DFT results

LAK on r2SCAN geometries predicts that InGaZnO4 in the R3m structure with 2.78% S occupancy of the O positions (dopant density 1.4×10²¹ cm⁻³) (crystal with Ga and Zn in separate layers, periodic array of neutral dopants, site beside 1 Ga and 3 Zn, at the undoped r2SCAN lattice, site symmetry m, no spin-orbit coupling) (remark: not checked against measurements; another form is close in energy, and other methods may prefer it) has a number of free carriers per dopant in the host's bands of 0.00.